First-principles data

1. LaHCl2 (#194): r2SCAN+rVV10 NN La–H separation 2.33 Å, NN La–Cl separation 2.93 Å
2. Er2MgGe2 (erbium magnesium germanide) (#127): r²SCAN average Bader volume per Er atom 17.9 Å3, average Bader volume per Mg atom 11.5 Å3, average Bader volume per Ge atom 30.2 Å3
3. Th2Pt3CuAl4 intermetallic (#115): r²SCAN average net Bader charge per Th atom 1.87 e, average net Bader charge per Pt atom -3.18 e, average net Bader charge per Cu atom -1.06 e, average net Bader charge per Al atom 1.71 e
4. Cs4BeSb2 (cesium beryllium antimonide) (#166): r2SCAN+rVV10 ΔE(VB1–VB2) 0.12 eV
5. VFeAu intermetallic (#107): r2SCAN+SOC MAE/V -5.87 MJ/m³, MAE -0.80 meV per magnetic atom, magnetization due to electron spin 0.19 T
6. Sc2Pd6B (scandium palladium boride) (#123): r²SCAN unscreened Drude plasma energy 3.02 eV, minimum unscreened ħω_p over polarizations 2.02 eV, solar absorptivity of the opaque material 44 %, fraction of daylight transmitted by a 10-nm-thick film 15 %, spectral width of the hyperbolic regime 0.00 eV, average imaginary part of the interband relative permittivity (800–2500 nm) 23
7. FeCo7Ir2 (P-1): r²SCAN formation energy per atom 0.00 eV per atom
8. La2Zn6Si3 (lanthanum zinc silicide) (#189): r²SCAN second-order elastic constant C11 177 GPa, second-order elastic constant C12 43.3 GPa, second-order elastic constant C13 45.8 GPa, second-order elastic constant C33 157 GPa, second-order elastic constant C44 60.1 GPa
9. gold monofluoride (#141): r²SCAN average Bader volume per Au atom 22.9 Å3, average Bader volume per F atom 15.8 Å3
10. Na6Po2O (#164): r2SCAN shifted to the HSE06 gap+SOC refractive index in the long-wavelength limit 2.38, electronic dielectric constant 5.68, refractive index at 589 nm 2.53, Δn (long-wavelength limit) 0.044, birefringence at a wavelength of 589 nm 0.076, absorption threshold for vertical transitions at α = 1 μm⁻¹ 1.15 eV
11. Rh2FeSn intermetallic (#139): r²SCAN 4d orbital population per Rh atom (occupied states) 8.5, Rh 4d-band center vs. EF (occupied states) -2.95 eV, 3d orbital population per Fe atom (occupied states) 6.4, Fe 3d-band center vs. EF (occupied states) -3.95 eV, 5s orbital population per Sn atom (occupied states) 1.3, Sn 5s-band center vs. EF (occupied states) -8.93 eV
12. MnCo5Ga4 intermetallic (#123): r²SCAN unscreened Drude plasma energy 3.96 eV, minimum unscreened ħω_p over polarizations 2.38 eV, lowest plasmon excitation energy 18.31 eV, solar absorptivity of the opaque material 48 %, fraction of daylight transmitted by a 10-nm-thick film 30 %, spectral width of the hyperbolic regime 0.00 eV
13. Hf3Ni2Pd2P4 (hafnium nickel palladium phosphide) (#6): r²SCAN PDOS(EF) of hafnium 5d orbitals per eV per atom of Hf 0.21, PDOS(EF) of nickel 3d orbitals per eV per atom of Ni 0.18, PDOS(EF) of palladium 4d orbitals per eV per atom of Pd 0.068, PDOS(EF) of phosphorus 3p orbitals per eV per atom of P 0.063
14. CdP4O11 (#2): HSE06 computed Eg (direct) 6.47 eV, computed E_gap with SO coupling 6.47 eV
15. NpRhIr2B2 (neptunium rhodium iridium boride) (#65): r²SCAN 5d orbital population per Ir atom (occupied states) 7.8, Ir 5d-band center vs. EF (occupied states) -3.89 eV, 2p orbital population per B atom (occupied states) 2.4, B 2p-band center vs. EF (occupied states) -4.90 eV
16. Pb2MgTeO6 (R-3): r²SCAN 6s orbital population per Pb atom (occupied states) 1.9, centroid of the occupied Pb 6s PDOS (E_VBM = 0) -5.42 eV, 6p orbital population per Pb atom (occupied states) 0.9, centroid of the occupied Pb 6p PDOS (E_VBM = 0) -3.09 eV, 5s orbital population per Te atom (occupied states) 0.7, centroid of the occupied Te 5s PDOS (E_VBM = 0) -9.52 eV
17. Ba2PtGe3 (Fmmm): r²SCAN N(EF) with SOC 0.49 per eV per atom
18. YPtCuGe2 (yttrium platinum copper germanide) (#119): r²SCAN L* 74, a* 3, CIE b* 3, metric chroma C*ab 4
19. CoNi12Ge3 (cobalt nickel germanide) (#123): r²SCAN resistivity × MFP, worst axis 36.5 ×10⁻¹⁶ Ω m², current spin polarisation P 36 %
20. C13H10I2N2O (#15): r2SCAN+rVV10 E_hull 269 meV atom⁻¹, E_coh per atom 5.02 eV per atom, mass density 2.39 g/cm^3, heat of formation with spin-orbit effects included -0.058 eV per atom
21. SrRhSbO6 (#149): r²SCAN second-order elastic constant C11 216 GPa, second-order elastic constant C12 115 GPa, second-order elastic constant C13 57.7 GPa, second-order elastic constant C33 105 GPa, second-order elastic constant C44 39.7 GPa, second-order elastic constant C15 16.0 GPa
22. SnSe5 (tin selenide) (#12): r2SCAN+rVV10 shifted to the HSE06 gap computed energy difference ΔE (absorption onset minus band gap) 0.76 eV, absorption threshold for vertical transitions at α = 10 μm⁻¹ 1.77 eV, absorption coefficient at 589 nm from direct transitions 44 per μm, theoretical maximum power conversion efficiency of a 0.5 μm thick solar cell from direct absorption 12.6 %
23. Sr3Pd3In8 intermetallic (#71): r²SCAN interband imaginary permittivity ε″ at 3 eV 12, interband imaginary permittivity ε″ at 5 eV 4.9
24. C2H8AgClN2O4 (#14): r2SCAN+SOC energy separation of the spin-split valence bands 0.00 meV, linear spin-splitting coefficient for holes 0.00 eV Å, CB spin splitting 0.00 meV, spin-splitting parameter α of the conduction band 0.00 eV Å